First-principles data

crystal & symmetry & case & method & remark & result \\
\hline
La2BiO5 & P21/c & - & HSE06 + spin-orbit coupling & - & 600 K thermoelectric power (TEP) without doping -6 μV/K \\
Ba2ZnPtO6 & Fm-3m & - & HSE & - & calculated bandgap energy 0.74 eV \\
tetragonal ZnGeAs2 (101)/tetragonal AgInS2 (101) heterojunction, lattice match 2 & - & - & r2SCAN+rVV10 with dielectric-dependent hybrid r2SCAN band edges & this method missed its lab check & valence-band edge of ZnGeAs2 above that of AgInS2 0.76 eV; conduction-band edge of ZnGeAs2 above that of AgInS2 -0.02 eV \\
C2H3K2O5P & P2_1/c & temperature: 300 K & r2SCAN+rVV10 & - & heat-carrier mean free path (median) 8.0 nm; median lifetime of heat-carrying phonons 3.3 ps \\
ScTi2ZnN & P4/mmm & - & r²SCAN & - & antiferromagnetic-to-paramagnetic transition temperature 49 K; ΘCW -3.5 K \\
LiIrGe & P4/nmm & - & r²SCAN & - & electric field gradient (EFG) Vzz at iridium nuclei 23.3 ×10²¹ V/m²; EFG asymmetry (Ir) 0.00 \\
BaAu4Ge3 & P4/mmm & - & r²SCAN & - & electric field gradient (EFG) Vzz at gold nuclei 9.41 ×10²¹ V/m²; EFG asymmetry (Au) 0.15 \\
CuNbO3 & C2/m & interstitial Cu, in the growth that favours it most & r2SCAN with HSE06 band edges & further charges may be stable & defect formation energy of the +2 charge state for EF at the valence band edge -0.22 eV; defect formation energy of the +1 charge state for EF at the valence band edge -0.39 eV \\
NbCrSi & Pnma & - & r2SCAN + spin-orbit coupling & - & Cr orbital magnetic moment (spin quantization axis along c) -0.006 μ_B; Cr orbital moment for magnetization along the a axis -0.007 μ_B \\
SrYNi2P2 & P-3m1 & - & r²SCAN & - & lowest plasmon energy 14.94 eV; hyperbolic spectral bandwidth Δ(ħω) 0.15 eV \\
amorphous In0.5Ta0.5O1.71N0.19 on 4H-SiC & - & - & r²SCAN & a learned potential made the glass & gate dielectric optical permittivity ε_opt 4.300 \\
MnPd8Au2 & C2/m & - & r²SCAN & - & electric field gradient (EFG) Vzz at gold nuclei 0.75 ×10²¹ V/m²; EFG asymmetry (Au) 0.70 \\